DFT results

formula  case  functional  remark  core-level Hf 4f7/2 binding energy (from the vacuum level of the adsorbate-free surface, calibrated to one measured line) [eV]
clean m-HfO2(-111)  surface Hf atom (bonded to 6 O, and to O of the adsorbate; 1.1 Å below the adsorbate-free surface's top heavy atom) beside reacted SOCl2 (split into ClOS (on Hf and O) and Cl (on Hf)), θ = 0.76 nm⁻²  HSE06 ΔSCF on r2SCAN+rVV10 geometries  its lab check passed, but had no case like this; its calibration, in a metal, may not carry over; other products may be lower; less sure for a transition metal in a compound  21.80